Relaxed structures from a DFT study of Ge on Rh's site at the 1/2⟨110⟩ edge dislocation in Rh (Fm-3m)

They can include metastable forms and reference structures, such as a clean host or a free molecule. Learned potentials proposed many of the starting structures, and made any amorphous part.

The defect in the dipole's cell (GeRh743), relaxed in PBEsol with the first 502 atoms held:
744
Lattice="41.6992 0 0 0.0692 26.1953 2.3156 0 0 9.2623" pbc="T T T"
Rh 36.153 1.019 0.745
Rh 14 1.176 0.719
Rh 38.925 1.153 0.724
Rh 0.006 1.285 0.7
Rh 11.214 1.309 0.691
Rh 2.791 1.379 0.671
Rh 5.601 1.407 0.656
Rh 8.422 1.389 0.664
Rh 22.491 7.32 0.716
Rh 25.157 7.276 0.715
Rh 27.825 7.275 0.715
Rh 30.493 7.317 0.715
Rh 19.832 7.403 0.717
Rh 33.156 7.396 0.716
Rh 17.188 7.516 0.725
Rh 35.806 7.503 0.72
Rh 38.43 7.634 0.739
Rh 30.628 0.792 0.788
Rh 33.389 0.894 0.767
Rh 14.578 7.658 0.751
Rh 12.017 7.824 0.811
Rh 41.007 7.792 0.788
Rh 1.848 7.905 0.868
Rh 4.384 7.889 0.949
Rh 9.481 7.899 0.9
Rh 6.939 7.875 0.963
Rh 7.033 3.547 1.344
Rh 12.718 3.399 1.441
Rh 1.308 3.503 1.411
Rh 9.903 3.521 1.391
Rh 4.162 3.551 1.354
Rh 23.738 2.932 1.529
Rh 26.478 2.904 1.532
Rh 29.216 2.93 1.529
Rh 20.998 3.008 1.517
Rh 31.953 3.004 1.519
Rh 18.252 3.119 1.499
Rh 34.696 3.109 1.502
Rh 37.447 3.234 1.481
Rh 15.493 3.253 1.474
Rh 40.213 3.371 1.452
Rh 29.138 9.481 1.477
Rh 31.776 9.541 1.483
Rh 34.407 9.638 1.492
Rh 15.987 9.783 1.515
Rh 37.022 9.764 1.509
Rh 13.395 9.936 1.548
Rh 39.62 9.91 1.537
Rh 34.248 16.243 1.51
Rh 36.844 16.389 1.54
Rh 0.509 10.043 1.577
Rh 3.093 10.103 1.615
Rh 5.663 10.103 1.632
Rh 8.229 10.099 1.623
Rh 10.809 10.058 1.59
Rh 39.457 16.518 1.558
Rh 0.388 16.619 1.567
Rh 10.941 16.633 1.568
Rh 3.026 16.684 1.574
Rh 5.665 16.708 1.577
Rh 8.304 16.691 1.575
Rh 5.607 5.671 1.94
Rh 2.731 5.662 2.002
Rh 8.459 5.662 1.965
Rh 11.401 5.601 2.108
Rh 16.992 5.339 2.244
Rh 35.967 5.327 2.25
Rh 14.24 5.472 2.208
Rh 38.702 5.452 2.223
Rh 41.498 5.583 2.156
Rh 7.062 25.436 2.25
Rh 22.426 5.138 2.272
Rh 25.132 5.09 2.277
Rh 27.836 5.09 2.277
Rh 30.541 5.136 2.273
Rh 19.714 5.225 2.262
Rh 33.25 5.219 2.264
Rh 33.052 11.78 2.257
Rh 35.662 11.901 2.276
Rh 38.263 12.043 2.299
Rh 12.157 12.201 2.336
Rh 40.862 12.181 2.328
Rh 35.438 18.519 2.309
Rh 38.056 18.652 2.33
Rh 1.667 18.846 2.336
Rh 40.704 18.763 2.335
Rh 4.334 18.893 2.336
Rh 7.002 18.897 2.336
Rh 9.669 18.858 2.336
Rh 34.92 25 2.33
Rh 37.693 25.135 2.309
Rh 12.598 25.284 2.283
Rh 40.458 25.262 2.287
Rh 1.52 25.368 2.266
Rh 4.286 25.429 2.251
Rh 9.834 25.385 2.261
Rh 1.765 12.274 2.36
Rh 4.365 12.309 2.383
Rh 6.959 12.308 2.386
Rh 9.555 12.281 2.368
Rh 32.139 24.871 2.355
Rh 15.391 1.105 3.046
Rh 37.538 1.086 3.05
Rh 12.607 1.247 3.021
Rh 40.314 1.221 3.028
Rh 1.398 1.339 3
Rh 4.191 1.401 2.976
Rh 7.014 1.404 2.972
Rh 9.82 1.358 2.991
Rh 23.824 7.293 3.031
Rh 26.491 7.27 3.03
Rh 29.16 7.291 3.031
Rh 21.16 7.357 3.032
Rh 31.826 7.352 3.031
Rh 34.484 7.447 3.033
Rh 18.507 7.456 3.035
Rh 15.878 7.583 3.05
Rh 37.122 7.566 3.042
Rh 34.305 14.039 3.05
Rh 29.246 0.758 3.112
Rh 32.009 0.839 3.093
Rh 34.77 0.955 3.071
Rh 13.291 7.742 3.093
Rh 39.725 7.71 3.074
Rh 0.58 7.864 3.14
Rh 36.904 14.182 3.078
Rh 39.507 14.319 3.099
Rh 0.423 14.427 3.116
Rh 10.9 14.44 3.12
Rh 3.044 14.491 3.131
Rh 5.663 14.512 3.139
Rh 8.281 14.496 3.134
Rh 36.52 20.767 3.131
Rh 39.245 20.887 3.111
Rh 0.26 20.987 3.099
Rh 11.084 21.003 3.098
Rh 2.967 21.057 3.092
Rh 5.671 21.086 3.089
Rh 8.376 21.067 3.091
Rh 3.115 7.908 3.229
Rh 10.748 7.88 3.169
Rh 33.753 20.635 3.176
Rh 5.66 7.875 3.282
Rh 8.213 7.888 3.255
Rh 2.727 3.541 3.696
Rh 5.598 3.55 3.658
Rh 8.47 3.543 3.677
Rh 11.318 3.47 3.736
Rh 25.108 2.911 3.847
Rh 27.847 2.91 3.847
Rh 22.369 2.965 3.84
Rh 30.584 2.962 3.841
Rh 19.627 3.06 3.824
Rh 33.324 3.054 3.827
Rh 16.875 3.184 3.803
Rh 36.07 3.17 3.808
Rh 14.108 3.325 3.774
Rh 38.828 3.302 3.783
Rh 41.604 3.441 3.75
Rh 30.457 9.506 3.795
Rh 33.093 9.586 3.803
Rh 35.717 9.698 3.815
Rh 38.323 9.835 3.837
Rh 14.689 9.859 3.846
Rh 35.545 16.317 3.842
Rh 1.567 23.199 3.843
Rh 9.782 23.215 3.841
Rh 4.304 23.256 3.836
Rh 7.043 23.263 3.835
Rh 12.102 10.006 3.884
Rh 40.914 9.983 3.872
Rh 1.802 10.084 3.913
Rh 4.38 10.106 3.942
Rh 6.945 10.101 3.946
Rh 9.517 10.087 3.924
Rh 38.149 16.457 3.866
Rh 40.77 16.573 3.879
Rh 1.706 16.656 3.886
Rh 4.346 16.701 3.892
Rh 6.985 16.704 3.892
Rh 9.623 16.667 3.887
Rh 35.018 22.852 3.903
Rh 37.778 22.985 3.877
Rh 12.524 23.124 3.856
Rh 40.526 23.104 3.858
Rh 9.921 5.642 4.338
Rh 4.181 5.672 4.271
Rh 7.027 5.668 4.258
Rh 1.252 5.631 4.398
Rh 15.623 5.404 4.545
Rh 12.839 5.542 4.488
Rh 40.089 5.519 4.515
Rh 23.779 5.109 4.591
Rh 26.484 5.084 4.593
Rh 29.188 5.107 4.591
Rh 21.071 5.178 4.583
Rh 31.895 5.173 4.585
Rh 18.355 5.279 4.57
Rh 34.607 5.27 4.573
Rh 37.33 5.388 4.554
Rh 31.743 11.733 4.564
Rh 34.359 11.836 4.581
Rh 36.964 11.971 4.602
Rh 13.456 12.138 4.636
Rh 39.562 12.115 4.629
Rh 34.145 18.441 4.602
Rh 36.742 18.589 4.638
Rh 39.378 18.711 4.65
Rh 36.308 25.068 4.635
Rh 13.981 25.221 4.61
Rh 39.076 25.2 4.614
Rh 0.14 25.319 4.592
Rh 11.216 25.34 4.587
Rh 2.901 25.405 4.573
Rh 5.673 25.44 4.565
Rh 8.449 25.417 4.569
Rh 0.464 12.235 4.659
Rh 10.856 12.248 4.668
Rh 3.066 12.298 4.689
Rh 5.662 12.311 4.703
Rh 8.256 12.3 4.695
Rh 0.334 18.808 4.651
Rh 11.001 18.823 4.651
Rh 3 18.874 4.652
Rh 5.669 18.9 4.652
Rh 8.336 18.883 4.652
Rh 33.53 24.933 4.658
Rh 0.006 1.285 5.331
Rh 11.214 1.309 5.322
Rh 2.791 1.379 5.302
Rh 5.601 1.407 5.287
Rh 8.422 1.389 5.295
Rh 22.491 7.32 5.347
Rh 25.157 7.276 5.346
Rh 27.825 7.275 5.346
Rh 30.493 7.317 5.347
Rh 19.832 7.403 5.348
Rh 33.156 7.396 5.347
Rh 30.628 0.792 5.419
Rh 33.389 0.894 5.398
Rh 36.153 1.019 5.376
Rh 14 1.176 5.35
Rh 38.925 1.153 5.355
Rh 17.188 7.516 5.356
Rh 35.806 7.503 5.351
Rh 38.43 7.634 5.37
Rh 14.578 7.658 5.382
Rh 12.017 7.824 5.443
Rh 41.007 7.792 5.419
Rh 33.005 13.975 5.351
Rh 35.604 14.11 5.38
Rh 38.204 14.253 5.405
Rh 12.208 14.394 5.427
Rh 40.813 14.378 5.423
Rh 1.733 14.465 5.44
Rh 9.59 14.474 5.443
Rh 37.885 20.829 5.435
Rh 40.603 20.94 5.42
Rh 1.614 21.026 5.41
Rh 9.729 21.04 5.409
Rh 4.32 21.077 5.406
Rh 7.023 21.083 5.405
Rh 1.848 7.905 5.5
Rh 9.481 7.899 5.531
Rh 4.354 14.506 5.452
Rh 6.972 14.509 5.454
Rh 35.145 20.702 5.464
Rh 4.384 7.889 5.58
Rh 6.939 7.875 5.594
Rh 1.308 3.503 6.042
Rh 7.033 3.547 5.975
Rh 9.903 3.521 6.022
Rh 4.162 3.551 5.985
Rh 20.998 3.008 6.148
Rh 18.252 3.119 6.13
Rh 34.696 3.109 6.133
Rh 37.447 3.234 6.112
Rh 15.493 3.252 6.105
Rh 12.718 3.399 6.072
Rh 40.213 3.371 6.083
Rh 29.138 9.481 6.108
Rh 31.776 9.541 6.114
Rh 34.407 9.638 6.123
Rh 15.987 9.783 6.147
Rh 37.022 9.764 6.14
Rh 34.248 16.243 6.141
Rh 5.673 23.266 6.15
Rh 23.738 2.932 6.16
Rh 26.478 2.904 6.163
Rh 29.216 2.93 6.161
Rh 31.953 3.004 6.15
Rh 13.395 9.936 6.179
Rh 39.62 9.91 6.169
Rh 0.509 10.043 6.208
Rh 3.093 10.103 6.246
Rh 10.809 10.058 6.221
Rh 36.844 16.389 6.171
Rh 39.457 16.518 6.189
Rh 0.388 16.619 6.198
Rh 10.941 16.633 6.199
Rh 3.026 16.684 6.205
Rh 5.665 16.708 6.208
Rh 8.304 16.691 6.206
Rh 33.633 22.782 6.235
Rh 36.4 22.92 6.205
Rh 39.153 23.047 6.183
Rh 0.198 23.155 6.166
Rh 2.935 23.233 6.154
Rh 8.413 23.245 6.153
Rh 11.152 23.174 6.163
Rh 5.663 10.103 6.263
Rh 8.229 10.099 6.254
Rh 2.731 5.662 6.633
Rh 5.607 5.671 6.571
Rh 8.459 5.662 6.597
Rh 11.401 5.601 6.739
Rh 14.24 5.472 6.839
Rh 41.498 5.583 6.787
Rh 22.426 5.138 6.903
Rh 25.132 5.09 6.908
Rh 27.836 5.09 6.908
Rh 30.541 5.136 6.904
Rh 19.714 5.225 6.893
Rh 33.25 5.219 6.895
Rh 16.992 5.339 6.875
Rh 35.967 5.327 6.881
Rh 38.702 5.452 6.854
Rh 33.052 11.78 6.888
Rh 35.662 11.901 6.907
Rh 38.263 12.043 6.93
Rh 35.438 18.519 6.94
Rh 37.693 25.135 6.94
Rh 12.598 25.284 6.914
Rh 40.458 25.262 6.919
Rh 1.52 25.368 6.897
Rh 4.286 25.429 6.883
Rh 7.062 25.436 6.881
Rh 9.834 25.385 6.892
Rh 12.157 12.201 6.967
Rh 40.862 12.181 6.959
Rh 1.765 12.274 6.991
Rh 4.365 12.309 7.014
Rh 6.959 12.308 7.017
Rh 9.555 12.281 6.999
Rh 38.056 18.652 6.961
Rh 1.667 18.846 6.967
Rh 40.704 18.763 6.967
Rh 4.334 18.893 6.967
Rh 7.002 18.897 6.967
Rh 9.669 18.858 6.967
Rh 32.139 24.871 6.986
Rh 34.92 25 6.961
Rh 1.398 1.339 7.631
Rh 4.191 1.401 7.607
Rh 7.014 1.404 7.603
Rh 9.82 1.358 7.622
Rh 29.246 0.758 7.742
Rh 32.009 0.839 7.724
Rh 34.77 0.955 7.702
Rh 15.391 1.105 7.677
Rh 37.538 1.086 7.681
Rh 12.607 1.247 7.652
Rh 40.314 1.221 7.659
Rh 23.824 7.293 7.662
Rh 26.491 7.27 7.661
Rh 29.16 7.291 7.662
Rh 21.16 7.357 7.663
Rh 31.826 7.352 7.662
Rh 34.484 7.447 7.663
Rh 18.507 7.456 7.666
Rh 15.878 7.583 7.681
Rh 37.122 7.566 7.673
Rh 13.291 7.742 7.723
Rh 39.725 7.71 7.705
Rh 34.305 14.039 7.682
Rh 36.904 14.182 7.709
Rh 39.507 14.319 7.73
Rh 0.423 14.427 7.747
Rh 39.245 20.887 7.742
Rh 0.26 20.987 7.73
Rh 11.084 21.003 7.729
Rh 2.967 21.057 7.723
Rh 5.671 21.086 7.721
Rh 8.376 21.067 7.722
Rh 0.58 7.864 7.771
Rh 10.748 7.88 7.8
Rh 10.9 14.44 7.751
Rh 3.044 14.491 7.762
Rh 5.663 14.512 7.77
Rh 8.281 14.496 7.765
Rh 33.753 20.635 7.808
Rh 36.52 20.767 7.763
Rh 3.115 7.909 7.86
Rh 5.66 7.875 7.913
Rh 8.213 7.888 7.885
Rh 2.727 3.541 8.327
Rh 5.598 3.55 8.288
Rh 8.47 3.543 8.308
Rh 16.874 3.183 8.434
Rh 36.07 3.17 8.439
Rh 14.108 3.325 8.405
Rh 38.828 3.302 8.414
Rh 41.604 3.441 8.381
Rh 11.318 3.469 8.366
Rh 30.457 9.506 8.426
Rh 33.093 9.586 8.434
Rh 35.717 9.698 8.446
Rh 25.108 2.911 8.478
Rh 27.847 2.91 8.478
Rh 22.369 2.965 8.471
Rh 30.584 2.962 8.472
Rh 19.627 3.06 8.455
Rh 33.324 3.054 8.457
Rh 38.323 9.835 8.468
Rh 14.689 9.859 8.477
Rh 12.102 10.006 8.515
Rh 40.914 9.983 8.503
Rh 1.802 10.084 8.544
Rh 35.545 16.317 8.473
Rh 38.149 16.457 8.497
Rh 40.77 16.573 8.51
Rh 1.706 16.656 8.517
Rh 4.346 16.701 8.523
Rh 6.985 16.704 8.523
Rh 9.623 16.667 8.518
Rh 35.018 22.852 8.534
Rh 37.778 22.985 8.508
Rh 12.524 23.124 8.487
Rh 40.526 23.104 8.489
Rh 1.567 23.199 8.474
Rh 9.782 23.215 8.472
Rh 4.304 23.256 8.467
Rh 7.043 23.263 8.466
Rh 4.38 10.106 8.573
Rh 6.945 10.101 8.577
Rh 9.517 10.087 8.555
Rh 4.181 5.672 8.902
Rh 7.027 5.668 8.889
Rh 1.251 5.631 9.029
Rh 9.921 5.642 8.969
Rh 12.839 5.542 9.119
Rh 40.089 5.519 9.145
Rh 23.779 5.109 9.221
Rh 26.484 5.084 9.224
Rh 29.188 5.107 9.222
Rh 21.071 5.178 9.214
Rh 31.895 5.173 9.216
Rh 18.355 5.279 9.201
Rh 34.607 5.27 9.204
Rh 15.623 5.404 9.176
Rh 37.33 5.388 9.185
Rh 31.743 11.733 9.195
Rh 34.359 11.836 9.212
Rh 36.964 11.971 9.233
Rh 34.145 18.441 9.233
Rh 13.981 25.221 9.241
Rh 39.076 25.2 9.245
Rh 0.14 25.319 9.223
Rh 11.216 25.34 9.218
Rh 2.901 25.405 9.204
Rh 5.673 25.44 9.196
Rh 8.449 25.417 9.2
Rh 13.456 12.138 9.266
Rh 39.562 12.115 9.259
Rh 0.464 12.235 9.29
Rh 10.856 12.248 9.299
Rh 3.066 12.298 9.32
Rh 5.662 12.311 9.334
Rh 8.256 12.3 9.326
Rh 36.742 18.589 9.269
Rh 39.378 18.711 9.28
Rh 0.334 18.808 9.282
Rh 11.001 18.823 9.282
Rh 3 18.874 9.282
Rh 5.669 18.9 9.283
Rh 8.336 18.883 9.282
Rh 33.53 24.933 9.288
Rh 36.308 25.068 9.266
Rh 33.005 13.975 9.982
Rh 35.604 14.11 10.011
Rh 38.204 14.253 10.035
Rh 1.614 21.026 10.041
Rh 9.729 21.04 10.04
Rh 4.32 21.078 10.036
Rh 7.023 21.083 10.036
Rh 12.208 14.394 10.057
Rh 40.813 14.378 10.054
Rh 1.733 14.465 10.071
Rh 4.354 14.506 10.083
Rh 6.972 14.509 10.085
Rh 9.59 14.474 10.074
Rh 35.145 20.702 10.095
Rh 37.885 20.829 10.066
Rh 40.603 20.94 10.051
Rh 36.4 22.92 10.836
Rh 39.153 23.047 10.813
Rh 0.198 23.155 10.796
Rh 2.935 23.233 10.785
Rh 8.413 23.245 10.784
Rh 11.152 23.174 10.794
Rh 5.673 23.266 10.781
Rh 33.633 22.782 10.866
Rh 16.779 1.035 0.742
Rh 25.082 0.736 0.797
Rh 27.861 0.738 0.799
Rh 22.315 0.793 0.785
Rh 19.552 0.9 0.763
Rh 23.933 16.075 1.433
Rh 29.075 16.066 1.429
Rh 21.223 9.544 1.487
Rh 23.859 9.483 1.478
Rh 26.499 9.462 1.474
Rh 18.596 9.647 1.497
Rh 21.363 16.095 1.483
Rh 31.659 16.117 1.467
Rh 18.786 16.264 1.522
Rh 16.187 16.407 1.547
Rh 13.572 16.537 1.562
Ge 22.711 18.296 2.133
Rh 25.199 18.31 2.074
Rh 27.78 18.288 2.082
Rh 22.575 11.702 2.244
Rh 25.194 11.661 2.231
Rh 27.812 11.663 2.23
Rh 30.432 11.699 2.241
Rh 30.317 18.262 2.164
Rh 19.957 11.782 2.264
Rh 17.35 11.914 2.283
Rh 14.754 12.065 2.307
Rh 20.238 18.382 2.29
Rh 32.862 18.361 2.253
Rh 17.615 18.536 2.319
Rh 14.993 18.67 2.335
Rh 12.337 18.779 2.337
Rh 18.144 25.014 2.328
Rh 15.367 25.154 2.305
Rh 23.718 24.782 2.377
Rh 26.542 24.767 2.39
Rh 29.354 24.785 2.379
Rh 20.935 24.871 2.351
Rh 21.311 13.923 3.026
Rh 23.911 13.87 2.994
Rh 26.504 13.862 2.978
Rh 29.1 13.871 2.99
Rh 31.704 13.925 3.018
Rh 26.47 0.728 3.114
Rh 20.933 0.842 3.089
Rh 23.697 0.758 3.108
Rh 18.169 0.963 3.067
Rh 18.713 14.049 3.056
Rh 16.118 14.201 3.085
Rh 13.515 14.339 3.103
Rh 16.525 20.784 3.134
Rh 13.799 20.904 3.111
Rh 19.28 20.647 3.18
Rh 22.174 20.466 3.293
Rh 30.878 20.53 3.296
Rh 25.132 20.52 3.412
Rh 27.962 20.499 3.404
Rh 25.216 16.071 3.738
Rh 27.786 16.069 3.732
Rh 22.541 9.508 3.797
Rh 25.179 9.466 3.791
Rh 27.818 9.467 3.79
Rh 19.907 9.591 3.807
Rh 17.288 9.712 3.821
Rh 22.645 16.075 3.779
Rh 30.365 16.08 3.762
Rh 20.067 16.169 3.816
Rh 32.953 16.173 3.804
Rh 17.482 16.335 3.848
Rh 14.879 16.475 3.871
Rh 12.258 16.589 3.88
Rh 20.827 22.706 3.932
Rh 32.239 22.714 3.935
Rh 18.035 22.865 3.903
Rh 15.273 23.004 3.877
Rh 23.647 22.615 3.979
Rh 26.553 22.627 4.018
Rh 29.413 22.626 3.985
Rh 23.926 18.299 4.386
Rh 26.495 18.3 4.385
Rh 29.055 18.264 4.435
Rh 26.503 11.658 4.543
Rh 29.122 11.675 4.55
Rh 31.592 18.294 4.528
Rh 21.265 11.732 4.569
Rh 23.886 11.674 4.551
Rh 18.652 11.845 4.587
Rh 16.052 11.99 4.609
Rh 21.399 18.255 4.601
Rh 18.883 18.454 4.615
Rh 16.291 18.605 4.649
Rh 16.755 25.084 4.632
Rh 13.656 18.728 4.652
Rh 22.327 24.817 4.681
Rh 25.124 24.763 4.7
Rh 27.955 24.769 4.703
Rh 30.749 24.821 4.683
Rh 19.543 24.935 4.651
Rh 22.612 13.88 5.33
Rh 25.209 13.862 5.299
Rh 27.803 13.86 5.296
Rh 30.402 13.889 5.318
Rh 25.084 0.737 5.428
Rh 27.86 0.737 5.429
Rh 22.315 0.793 5.416
Rh 19.551 0.9 5.394
Rh 16.781 1.033 5.372
Rh 20.011 13.977 5.359
Rh 17.415 14.125 5.388
Rh 14.817 14.273 5.411
Rh 15.156 20.848 5.437
Rh 12.44 20.958 5.42
Rh 20.717 20.575 5.542
Rh 32.338 20.574 5.537
Rh 17.898 20.716 5.468
Rh 23.665 20.508 5.697
Rh 26.543 20.504 5.726
Rh 29.404 20.504 5.684
Rh 26.508 16.067 6.047
Rh 21.223 9.544 6.118
Rh 23.86 9.482 6.109
Rh 26.499 9.462 6.105
Rh 18.596 9.648 6.128
Rh 21.36 16.105 6.121
Rh 23.942 16.071 6.066
Rh 29.077 16.065 6.06
Rh 31.661 16.115 6.098
Rh 18.776 16.253 6.152
Rh 16.184 16.407 6.18
Rh 13.57 16.536 6.193
Rh 19.423 22.79 6.231
Rh 16.652 22.937 6.204
Rh 13.896 23.067 6.181
Rh 25.1 22.62 6.318
Rh 27.98 22.621 6.324
Rh 22.229 22.654 6.272
Rh 30.834 22.656 6.274
Rh 25.237 18.299 6.694
Rh 27.791 18.286 6.711
Rh 22.697 18.262 6.799
Rh 30.328 18.261 6.796
Rh 22.576 11.701 6.874
Rh 25.196 11.66 6.86
Rh 27.813 11.661 6.86
Rh 30.433 11.698 6.872
Rh 19.957 11.783 6.894
Rh 17.351 11.916 6.914
Rh 14.755 12.066 6.938
Rh 20.161 18.367 6.906
Rh 32.866 18.36 6.884
Rh 15.366 25.155 6.937
Rh 17.595 18.533 6.955
Rh 14.978 18.67 6.965
Rh 12.331 18.779 6.968
Rh 23.722 24.781 7.01
Rh 26.538 24.762 7.019
Rh 29.355 24.786 7.011
Rh 20.932 24.874 6.981
Rh 18.146 25.012 6.958
Rh 23.913 13.867 7.626
Rh 26.508 13.858 7.609
Rh 29.102 13.869 7.621
Rh 31.705 13.925 7.649
Rh 26.473 0.731 7.746
Rh 20.934 0.842 7.721
Rh 23.698 0.758 7.739
Rh 18.167 0.965 7.699
Rh 21.31 13.923 7.662
Rh 18.713 14.052 7.689
Rh 16.118 14.203 7.716
Rh 13.515 14.339 7.735
Rh 13.798 20.906 7.744
Rh 19.289 20.648 7.81
Rh 16.522 20.785 7.766
Rh 22.193 20.536 7.936
Rh 30.876 20.53 7.929
Rh 25.116 20.505 8.03
Rh 27.957 20.499 8.036
Rh 22.541 9.509 8.428
Rh 25.18 9.467 8.422
Rh 27.817 9.469 8.422
Rh 19.907 9.591 8.438
Rh 22.657 16.077 8.399
Rh 25.233 16.059 8.37
Rh 27.793 16.065 8.366
Rh 30.368 16.08 8.393
Rh 32.954 16.172 8.435
Rh 17.29 9.714 8.452
Rh 20.073 16.18 8.453
Rh 17.488 16.336 8.487
Rh 14.882 16.476 8.503
Rh 12.258 16.589 8.512
Rh 18.036 22.866 8.533
Rh 15.273 23.004 8.508
Rh 23.664 22.627 8.619
Rh 26.54 22.624 8.645
Rh 29.412 22.625 8.618
Rh 20.825 22.717 8.566
Rh 32.24 22.714 8.566
Rh 23.985 18.268 9.012
Rh 26.514 18.298 9.01
Rh 29.063 18.266 9.064
Rh 21.267 11.73 9.2
Rh 23.885 11.673 9.182
Rh 26.502 11.662 9.176
Rh 29.122 11.676 9.181
Rh 18.654 11.851 9.22
Rh 16.053 11.991 9.241
Rh 21.469 18.297 9.181
Rh 31.596 18.294 9.159
Rh 18.913 18.458 9.251
Rh 16.3 18.606 9.275
Rh 13.661 18.728 9.283
Rh 22.324 24.819 9.313
Rh 25.127 24.769 9.333
Rh 27.951 24.768 9.332
Rh 30.749 24.821 9.314
Rh 19.539 24.941 9.285
Rh 16.755 25.085 9.263
Rh 25.212 13.855 9.93
Rh 27.803 13.863 9.929
Rh 30.402 13.89 9.949
Rh 22.613 13.892 9.956
Rh 20.009 13.971 9.987
Rh 17.416 14.128 10.02
Rh 14.818 14.273 10.042
Rh 17.899 20.715 10.099
Rh 15.159 20.847 10.069
Rh 12.439 20.958 10.051
Rh 20.689 20.585 10.155
Rh 32.339 20.575 10.167
Rh 23.701 20.503 10.318
Rh 29.401 20.506 10.316
Rh 26.533 20.504 10.356
Rh 26.503 16.075 10.679
Rh 16.654 22.937 10.835
Rh 13.897 23.067 10.812
Rh 22.237 22.64 10.906
Rh 30.835 22.656 10.904
Rh 19.427 22.794 10.867
Rh 25.11 22.633 10.962
Rh 27.976 22.621 10.953
